Simulation summary

Within r2SCAN meta-GGA, neutral Pd on the Fe site in Fe-Pt-Pd compound Fe₄PtPd₃ (Cmmm) (supercell size: 32 atoms, reference: pure elements) is found to have a formation energy of 0.02 eV.